- Zr2Ir (I4/mcm), cell and coordinates from the r²SCAN meta-GGA: HSE06 + Boltzmann transport with a constant relaxation time (remark: the same calculation in r2SCAN missed its lab check on Hall coefficients for a constant mean free path; the lattice has imaginary phonons at 295 K in one or more functionals; the mean Hall coefficient's sign depends on the scattering that is assumed) initial slope dρ_H/dB of the ordinary Hall resistivity for B ∥ a at 295 K (negative if electron-like) 3.24 ×10⁻¹⁰ m³/C, low-field ordinary Hall coefficient R_H at 295 K for B ∥ c -4.84 ×10⁻¹⁰ m³/C, direction-averaged ordinary low-field Hall coefficient R_H at 295 K (negative for electrons) 0.547 ×10⁻¹⁰ m³/C
- LuAlSi (Cmcm), after r2SCAN structural relaxation, unit cell with a < c < b: r2SCAN + SOC average carrier speed at the Fermi level 7.69 ×10⁵ m/s
- bare silicon (001) surface with a 2×1 reconstruction, band of the symmetric Si-Cl stretch of Cl bonded to Si (one mode per cell) at the reacting site after the step SiH2Cl2(g) → SiHCl2* + H* (at the two atoms of one dimer (bare Si and bare Ge)), cell area 2.4 nm²: DFT-PBEsol (remark: not checked against measurements; the product may have lower forms) I_IR per cell (E ⊥ surface) 37 km/mol
- amorphous InGaZnO_x (In/Ga/Zn molar ratio 2/1/1), In atom (neighbours O at 2.13, 2.15, 2.21, 2.23, 2.27 and 2.37 Å; nearest metal Zn at 3.08 Å; 4.11 Å from the defect) at an O vacancy (charge +1; the missing O was bonded to 1 In, 1 Ga and 1 Zn; nearest metals Ga at 1.7 Å, In at 1.9 Å, Zn at 2.0 Å, Ga at 3.2 Å and Zn at 3.5 Å): LAK on r2SCAN geometries (remark: a learned potential made the glass; this form is never the stable one in HSE06) s-channel spin population in the atom's projector augmented-wave sphere 0.001 electrons, spin-up minus spin-down p occupancy of the atom's PAW sphere 0.000 electrons, d spin density integrated over the atom's PAW sphere 0.000 electrons
- Ru(0001) surface with a (2×2) quarter-monolayer oxygen overlayer at hcp sites and 15.9 subsequently adsorbed fluorine atoms per nm², removal of one surface atom as RuOF4(g), 1.01 nm² surface cell: r2SCAN+rVV10 (remark: not checked against measurements; a rebuilt layer, which a real surface needn't reach; an upper bound) E_removal (easiest site found, any ligands from the surface) 3.37 eV
- m-HfO2, Cu(i), charge +2, spin 1/2, about Ci symmetry, nucleus: Hf with 7 O at 2.04 to 2.23 Å and 1 Cu at 2.55 Å, 2.55 Å from the atom with the most spin, mean of 2 alike: PBEsol on HSE06 geometries (remark: hardly checked against measurements for such a metal; the isotropic part lacks core polarization) Hf-177 isotropic HFCC -5.37 MHz, axial hyperfine constant b of hafnium-177 with A∥ = a + 2b -0.24 MHz
- gaseous Zr(OMe)2, name: dimethoxozirconium: binary-encounter-Bethe (BEB) theory on Hartree-Fock orbitals with an ωB97M-V threshold (remark: not checked against measurements; Hartree-Fock's electronic state may differ from DFT's; a ground state's spin is unsure; spin-contaminated) total electron-impact ionization cross section at 50 eV 13.6 Å², total electron-impact ionization cross section at 70 eV 14.2 Å², total electron-impact ionization cross section at 100 eV 13.8 Å², total electron-impact ionization cross section at 200 eV 11.0 Å², total electron-impact ionization cross section at 500 eV 6.56 Å², total electron-impact ionization cross section at 1000 eV 4.00 Å²
- low-density amorphous InGaZnO4 (5.53 g/cm³), O atom (bonded to 1 In, 1 Ga and 1 Zn; 2.55 Å from the defect) at an O vacancy (charge +2; the missing O was bonded to 2 Ga and 1 Zn; nearest metals Ga at 1.8 Å, Zn at 2.0 Å, Ga at 2.1 Å, Ga at 3.3 Å and Ga at 3.7 Å): LAK on r2SCAN geometries (remark: such values missed their lab check; a learned potential made the glass) nuclear quadrupole coupling constant C_Q of ¹⁷O 4.34 MHz
- C (Fd-3m), Zn on C's site, charge -2, no free-carrier scattering: PBEsol (partly with r2SCAN force constants) + T-matrix and Boltzmann transport (remark: the same calculation in r2SCAN missed its lab check on dopants that give free carriers; from a small supercell, whose images affect the defect strongly) phonon thermal conductivity at room temperature and a defect density of 1 × 10¹⁷ cm⁻³ 2290 W/m·K, lattice component of the thermal conductivity at room temperature with 1 × 10¹⁸ defects per cm³ 2140 W/m·K, κ_lat(300 K) at a defect concentration of 1×10¹⁹ cm⁻³ 1500 W/m·K, κ_L at room temperature with 1 × 10²⁰ defects/cm³ 569 W/m·K
- amorphous In-Ga-Zn oxide (In:Ga:Zn = 1:3:2), O atom (bonded to 2 Ga and 1 Zn at 1.80 to 2.18 Å), defect-free, quenched sample 4: DFT-r2SCAN (remark: such values missed their lab check; a learned potential made the glass) nuclear quadrupole coupling constant C_Q of ¹⁷O 3.49 MHz, electric-field-gradient (EFG) asymmetry η 0.35
- gaseous RhCp(CO)(py), name: carbonyl(cyclopentadienyl)(pyridine)rhodium: ωB97M-V//ωB97X-D3(BJ) energy of the relaxed cation relative to the cation at the neutral geometry -0.28 eV, energy of the relaxed anion relative to the anion at the neutral geometry -0.17 eV
- the gas-phase reaction InH2(NH2) → InH + NH3: r2SCAN-D4//PBE0-D3(BJ) (remark: not checked against measurements) single-step enthalpy barrier at 298 K 189.6 kJ mol⁻¹
- organosilicate glass (SiCOH) with CH3/Si = 2/3 (Si27C18O45H54 model), reaction Si-O + H2S → Si-SH + H-O of one molecule with one Si-O bond, at the top of the reaction barrier for one typical 1.62 Å bond, first shell of attacked Si: 4 O, of departing O: 2 Si, starting angle at O 139°: r2SCAN+rVV10 (remark: the glass is a bond-switching model) attacked-Si Bader charge 3.18 e, leaving O Bader charge -1.54 e, net Bader charge on the reacting molecule's S -0.53 e, Bader charge on the transferred H atom 0.57 e
- θ-CuAl2 symmetric tilt grain boundary (101)[010] with substitutional Mn on Cu sites, areal solute density 1.08 atoms/nm²: RPBE (remark: not checked against measurements; a lower structure of the clean boundary exists; the solute's site lies off the boundary plane) segregation energy from the same sort of site in bulk CuAl2 (negative if bound) at the most stable site -0.08 eV
- gas-phase DEA channel Mo(CO)4(OH2) + e⁻ → Mo(CO)3(OH2)⁻ + CO: r2SCAN-D4//ωB97X-D3(BJ) (remark: not checked against measurements) reaction threshold energy from thermochemistry at 0 K 0.65 eV
- clean Si0.5Ge0.5(001)-(2×1) at the in-plane lattice constant of Si (−2.0% strain), reaction SiH4(g) → SiH3* + H* (dissociative adsorption) at the two atoms of one dimer (bare Si and bare Si), 2.36 nm² surface cell: transition-state theory on r2SCAN+rVV10 (remark: this method missed its lab check on barriers; one random arrangement of the alloy) log rate (base 10, s⁻¹ per free site) with the gas at 1 Torr as the initial state, at 400 °C 3.1, log rate (base 10, s⁻¹ per free site) with the gas at 1 Torr as the initial state, at 600 °C 3.1, log rate (base 10, s⁻¹ per free site) with the gas at 1 Torr as the initial state, at 800 °C 3.1, log rate (base 10, s⁻¹ per free site) with the gas at 1 Torr as the initial state, at 1000 °C 3.2, common logarithm of the rate constant in s⁻¹ for the adsorbed reactant to cross the barrier at 400 °C 9.4, common logarithm of the rate constant in s⁻¹ for the adsorbed reactant to cross the barrier at 600 °C 10.1
- BeO (P6_3mc), 1/3[1-100](0001) slip, glide set, 2% biaxial tensile strain in the slip plane: DFT-r2SCAN slip vector magnitude 1.585 angstrom
- splitting of SiClCH3* into co-products CH3* and SiCl* on the (0001) face of cobalt: RPBE//rev-vdW-DF2 (remark: not checked against measurements) ΔE_r (each adsorbed species calculated separately) 0.28 eV
- adsorbate-free Si(001)-2×1 with one P atom on the nearest crystallographically similar top site not bonded to the site, reaction SiH4(g) → SiH3* + H* (dissociative adsorption) at the two atoms of one dimer (bare Si and bare Si), 2.36 nm² surface cell: transition-state theory on r2SCAN+rVV10 (remark: this method missed its lab check on barriers) common logarithm of the rate constant in s⁻¹ for the adsorbed reactant to cross the barrier at 800 °C 11.0
- the aqueous cleavage of the Sc-O bond of Sc(OH)F(H2O)-OSc(OH)2(H2O) (a cluster model of Sc2O3) by HF, 3 further explicit waters, etchant at 1 mol/L, a path on which the metal first binds the new group: ωB97M-V/SMD//B3LYP-D4 (remark: this method missed its lab check; includes the metal's uptake of water; the metal may hold too few waters; forms with a further bridge, which can be much lower, were left out) free energy of the pre-reaction complex with respect to the isolated reactants at 25 °C -76.9 kJ mol⁻¹, Gibbs free energy of the first transition state (Sc-F bond formation) relative to the separated reactants at 25 °C -40.4 kJ mol⁻¹, G(intermediate) − G(separated reactants) at 25 °C (bond intact, new non-aqua ligand on the metal) -104.4 kJ mol⁻¹, Gibbs free energy of TS2 (Sc–O bond cleavage) relative to the separated reactants at 25 °C -60.9 kJ mol⁻¹, Gibbs free energy of the product complex relative to the separated reactants at 25 °C -91.4 kJ mol⁻¹
- 8-cation-layer CeO2(110) slab (fluorite, Fm-3m) in vacuum, each surface carrying 4 added H2O per 42 Å²: r2SCAN+rVV10 (remark: not checked against measurements) energy relative to the bulk cubic (fluorite, Fm-3m) phase and free H2O at 0 K -76.8 meV per cation
- cubic Y2O3, C(O): DFT-HSE06 (remark: the host's gap may be too narrow) (+2/+4) transition level above the valence band 2.63 eV, (+2/+4) transition level below the conduction band 3.02 eV, (0/+2) transition level above the valence band 3.11 eV, (0/+2) transition level below the conduction band 2.54 eV, (-1/0) acceptor level above the valence band 3.44 eV, (-1/0) acceptor level below the conduction band 2.21 eV
- reactant complex of the gas-phase oxidative addition Ir(C2H4)Cp + CH3OH → IrH(C2H4)(CH3O)Cp, spin multiplicity 1: ωB97X-D3(BJ) entropy change from the isolated reactants at 298 K and 1 bar -167.7 J/(mol K), net Hirshfeld charge on the first reactant moiety -0.20 e
- [Pt(NH3)(H2O)3]²⁺(aq) + NH3(aq) ⇌ [Pt(NH3)2(H2O)2]²⁺(aq) + H2O: r2SCAN-D4/SMD//B3LYP-D4 with no outer waters (remark: the same calculation in ωB97M-V/SMD missed its lab check; the method's mean absolute error on like measurements is 8.8 log units) log K for binding at 25 °C 16.2
- rock-salt YS (Fm-3m): TASK (remark: not checked against measurements) Fermi surface area (both spin channels included) 30.5 Å⁻², average carrier speed at the Fermi level 10.4 ×10⁵ m/s, electronic density of states at the Fermi energy, N(E_F) 0.422 states/(eV atom)
- stack of MoS2, MoS2 and WS2 (bottom to top) in AbA CaC BcB stacking, atomic planes listed from the bottom, A/B/C for anions, layers strained to share one in-plane unit cell: rev-vdW-DF2 with spin-orbit coupling (remark: not checked against measurements) layer 2 contribution to the CBM (layers counted from the bottom) 55 %, layer 3 contribution to the CBM (layers counted from the bottom) 22 %
- pristine Mo(110) against AlN(0001) whose top-layer Al atoms carry NH2 (75%) or NH3 (25%), initial uptake of MoO2Cl2 after the inhibitor 3-hexyne (100 Pa; a full layer wherever it stays), under 10 Pa of precursor: transition-state theory on optB88-vdW//r2SCAN+rVV10 (no better than guessing on published processes) (remark: r2SCAN+rVV10 missed its lab check on sticking probabilities; first steps on ideal surfaces, not a film's selectivity; the limits are for a further step that takes 1 s or no time; this approach missed its lab check on selectivity; uptake on AlN is rough; uptake on Mo(110) is rough) lower bound on the uptake rate on Mo(110) relative to that on AlN at 250 °C, as log10 -2.2, lower bound on the uptake rate on Mo(110) relative to that on AlN at 400 °C, as log10 -1.5, lower bound on the uptake rate on Mo(110) relative to that on AlN at 550 °C, as log10 -1.2, upper limit of log10(R_Mo(110)/R_AlN) for uptake at 250 °C 0.7, upper limit of log10(R_Mo(110)/R_AlN) for uptake at 400 °C 0.8, upper limit of log10(R_Mo(110)/R_AlN) for uptake at 550 °C 0.6
- CdTe (F-43m), coherent (111) twin boundary, rotational twin, ε_xx = ε_yy = +2% (x, y in the twin plane), one twin every 34 Å: TASK on r2SCAN geometries (remark: not checked against measurements; a shift away from the gap comes only from the repetition) calculated band gap reduction -0.012 eV, valence-band offset relative to the perfect crystal (positive when the edge is higher) -0.004 eV, ΔE_c relative to the perfect crystal (positive = higher in energy) 0.008 eV
- distorted form of the adsorbate-free c-TaN(100) surface, surface Ta atom (bonded to H and 5 N; 0.5 Å below the adsorbate-free surface's top heavy atom) beside reacted HBr (split into Br (on Ta) and H (on Ta)), at a coverage of 0.65/nm²: r2SCAN ΔSCF on r2SCAN+rVV10 geometries (remark: its lab check passed, but had no case like this; the thin slab distorts; the surface is metastable, as it has a lower form; the slab is probably too thin, so it may be 0.4 eV off; other products may be lower) Ta 4f7/2 chemical shift referenced to the substrate's own Ta 4f7/2 line -0.20 eV, Ta 4f7/2 initial-state shift vs. the substrate line -0.35 eV, final-state contribution to the Ta 4f7/2 core-level shift relative to the substrate peak 0.15 eV
- gaseous CoCp(CO)(NH3), name: ammine(carbonyl)(cyclopentadienyl)cobalt: ωB97M-V//ωB97X-D3(BJ) (remark: spin-contaminated) Co 3d character of the added electron's orbital in the dissociated anion 67 %, Co 4s character of the added electron's orbital in the dissociated anion 21 %, C 2p character of the added electron's orbital in the dissociated anion 6 %, RMS radius of the excess-electron orbital in the fragmented anion 1.4 angstrom
- the reaction IrF* → Ir* + F* on Al/Ir-terminated IrAl(110): optB88-vdW//rev-vdW-DF2 (remark: the same calculation in rev-vdW-DF2 missed its lab check) reaction barrier measured from the adsorbed reactant 1.00 eV
- orthorhombic Pca2_1 Hf0.5Zr0.5O2 with Al and Y on 3.12% and 3.12% of the cation sites and compensating V_O on 1.56% of the O sites, at zero stress, one Hf15Zr15AlYO63 SQS realization, spatially uniform switching, roles of polar and spacer layers exchanged: DFT-PBEsol (remark: not checked against measurements; another path to the same state is lower) polarization switching barrier 87.1 meV per formula unit